Within optB88-vdW//rev-vdW-DF2, the reaction AlHBr* → AlH* + Br* on Al-terminated D023-ZrAl3(110) (remark: the same calculation in rev-vdW-DF2 missed its lab check) is found to have an activation barrier from the adsorbed reactant of 0.16 eV. Within HSE06 on r²SCAN geometries, an O atom (bonded to 3 Ga; 3.01 Å from the defect) at interstitial H (charge -1; as a hydroxyl; nearest metals Ga at 2.4 Å, Ga at 2.6 Å, Zn at 2.7 Å, Ga at 3.0 Å and Ga at 3.2 Å) in amorphous ternary oxide containing gallium and zinc in a mole ratio of 5 to 1 (remark: such values missed their lab check; a learned potential made the glass; metals trap two of the electrons; includes a lasting rearrangement of the glass) is found to have a quadrupole coupling C_Q of ¹⁷O of 5.17 MHz. Within r²SCAN+rVV10, the removal of one surface atom as IrO2(g) on initially bare Ir(100), after adsorbing 10.2 O per nm² (1.18 nm² cell) (remark: not checked against measurements; a rebuilt layer, which a real surface needn't reach; an upper bound) is found to have a removal energy (at the easiest site found, with any ligands taken from the surface) of 5.24 eV. Within binary-encounter-Bethe (BEB) theory on G0W0 levels//ωB97X-D3(BJ), gaseous HfCl2 (name: hafnium dichloride) (remark: not checked against measurements) is found to have a total electron-impact ionization cross section at 50 eV of 11.9 Å², a total electron-impact ionization cross section at 70 eV of 12.1 Å², a total electron-impact ionization cross section at 100 eV of 11.3 Å², a total electron-impact ionization cross section at 200 eV of 8.60 Å², a total electron-impact ionization cross section at 500 eV of 4.88 Å² and a total electron-impact ionization cross section at 1000 eV of 2.92 Å². Within DD-PBE0 on HSE06 geometries, Ni on Mg's site in MgO (Fm-3m) (charge -1, spin 1/2, about D2h symmetry, nucleus: Ni with 6 O at 2.15 to 2.26 Å, part of the defect and with the most spin) (remark: not checked against measurements) is found to have a quadrupole coupling eQVzz/h of ⁶¹Ni of 99.8 MHz. A Zn atom (bonded to 4 O; 3.55 Å from the defect) at an O vacancy with one H 3.6 Å away (charge -1; as H on metal; the missing O was bonded to 1 In, 2 Ga and 1 Zn; the metals nearest to the vacant site are Ga at 1.3 Å, In at 1.7 Å, Zn at 2.7 Å, Ga at 3.1 Å and Zn at 3.3 Å) in amorphous In-Ga-Zn oxide (In:Ga:Zn = 2:1:3) was studied in LAK on r²SCAN geometries (remark: such values missed their lab check; a learned potential made the glass; metals trap two of the electrons, and in HSE06 such forms are almost never as stable as charge +1; the sign means little, as η is near 1), where its quadrupole coupling C_Q of ⁶⁷Zn equals 12.6 MHz. a Si dangling bond (backed by three C) with added NH2 near the interface of Al2O3 on 4H-SiC(0001) (in the 4H-SiC, 0.9 Å away from interface 1 with Al2O3, Si face (0001)) was studied in DFT (r2SCAN) (remark: one site in one model; the passivant also bonds to other atoms; its depth differs with its charge; this method missed its lab check), where its N-H bond length (charge state 0) equals 1.024 Å, its harmonic N-H stretch wavenumber (charge state 0) equals 3310 cm-1, its anharmonic N-H stretch wavenumber (charge state 0) equals 3110 cm-1, its harmonic N-D stretch wavenumber (charge state 0) equals 2419 cm-1 and its anharmonic N-D stretch wavenumber (charge state 0) equals 2313 cm-1. the F-43m phase of ZnSe with As-for-Se substitution at 6.25% of the Se positions (doping level 1.4×10²¹ cm⁻³) (neutral dopants in a periodic supercell, undoped r2SCAN lattice parameters, without SOC) was studied in HSE06 on r²SCAN geometries (remark: this method missed its lab check), where its rise of the absorption edge equals 0.189 eV. O interstitial near the amorphous HfO2/amorphous InGa3Zn2O8 interface (6.3 Å into the amorphous InGa3Zn2O8 from interface 1, bonded to 1 Ga + 1 O at charge +1, bonded to 1 Ga + 1 In + 2 Zn at charge -2, Fermi level at the VBM of amorphous InGa3Zn2O8, against O2 molecules) was studied in HISS (remark: one site in one model; not checked against measurements), where its formation energy (charge +1) equals -1.13 eV and its formation energy (charge 0) equals 0.57 eV. Within rev-vdW-DF2//r²SCAN+rVV10, the reaction O-H* + Si2Cl6 → O-Si(SiCl3)Cl2* + HCl (first ligand exchange; SiCl3 = trichlorosilyl) on α-quartz SiO2(10-10) with 7.6 vicinal silanols per nm² (1.31 nm² surface cell) (remark: r2SCAN+rVV10 missed its lab check on barriers) is found to have an activation barrier (from the adsorbed state) of 0.68 eV, a transition-state energy (relative to the separated reactants) of 0.19 eV, a reverse barrier (from the adsorbed products) of 0.44 eV and an overall barrier (largest rise from any state to a later one, desorption included) of 0.68 eV. Within rev-vdW-DF2, the band of the Si-N stretch of NH2 bonded to Si (mixed with the motion of the slab's own bonds; the lower in wavenumber of 2 such; one mode per cell) at the reacting site after the step Ru(dmbd)(CO)3 → Ru(dmbd)(CO)2* + CO (dmbd = 2,3-dimethylbutadiene) on β-Si3N4(0001) with 6.0 NH2 and 6.0 NH per nm² (1.5 nm² cell) (remark: such values missed their lab check in r2SCAN+rVV10; the product may have lower forms) is found to have a harmonic wavenumber of 779 cm-1. Migration of the S_C–V_C pair in cubic diamond (carbon) (path: the lowest for long-range travel, charge 0) was studied in hybrid DFT (HSE06) (remark: the same calculation in r2SCAN missed its lab check), where its lowest principal value of the saddle's elastic dipole less the ground state's orientation average (positive if it expands the crystal) equals -24.9 eV, its middle principal value of the saddle's elastic dipole less the ground state's orientation average (positive if it expands the crystal) equals 26.2 eV and its highest principal value of the saddle's elastic dipole less the ground state's orientation average (positive if it expands the crystal) equals 40.6 eV. Within r²SCAN on HSE06 geometries, the point defect S_O in α-quartz germanium oxide (No. 152) (charge +1, spin 1/2, about C1 symmetry, nucleus: O with 2 Ge at 1.74 to 1.75 Å, 3.39 Å from the atom with the most spin) (remark: a lower, rearranged state exists) is found to have a quadrupole coupling eQVzz/h of ¹⁷O of -7.16 MHz and a net spin on the atom (in its Voronoi cell) of 0.015 electrons. Within DD-RSH-CAM + a hydrogenic model with r²SCAN's band mass, the point defect H_O in α-tin(II) oxide (No. 129) (remark: an unsure finite-size correction; the host's gap may be too wide; this method missed its lab check) is found to have a transition level above valence band (+1/0) of 0.55 eV. The Ti_Zr-O_i associate in baddeleyite (zirconium oxide) (charge -1, spin 1/2, about C1 symmetry, nucleus: Ti with 7 O at 1.84 to 2.61 Å, part of the defect, 3.64 Å from the atom with the most spin) was studied in hybrid DFT (HSE06) (remark: this charge is never the stable one), where its net spin on the atom (in its Voronoi cell) equals -0.001 electrons and its net d spin on the atom (in its PAW sphere) equals -0.001 electrons. Within DFT (r2SCAN), an O atom (bonded to 1 In, 2 Ga and 1 Zn; to 1 In, 1 Ga and 1 Zn without the defect; 2.48 Å from the defect) at an O vacancy holding one H (charge -1; as H on metal; the missing O was bonded to 1 In, 1 Ga and 1 Zn; nearest metals Ga at 1.5 Å, In at 1.8 Å, Zn at 2.3 Å, In at 3.4 Å and Ga at 3.6 Å) in amorphous In-Ga-Zn-O (In:Ga:Zn = 1:4:1) (remark: such values missed their lab check; a learned potential made the glass; metals trap two of the electrons, and in HSE06 such forms are almost never as stable as charge +1) is found to have a quadrupole coupling C_Q of ¹⁷O of -3.38 MHz and a field-gradient asymmetry η of 0.70.